Calculated properties

| crystal | symmetry | theory | volume per atom [Å³/atom] |
|---|---|---|---|
| tetragonal In3Ti | I4/mmm | DFT (LDA) | 19.7 |